Computed values

crystal  functional  work of separation W_sep [J/m2]  shortest interfacial contact distance [Å]  dipole potential step across the interface [eV]
Fm-3m NaCl(100) on P63/mmc CaIn2P2(10-12)  r²SCAN+rVV10  0.411  2.77  -1.54
Fm-3m MgS(100) on Fd-3m ZnAl2S4(100)  r²SCAN+rVV10  0.396  2.42  -0.792
film of hexagonal BN(0001) on orthorhombic CsS(011)  r²SCAN+rVV10  0.237  3.38  0.187
P63/mmc BN(0001) on I4/mmm Ba2ZrO4(001)  r²SCAN+rVV10  0.401  3.02  -0.103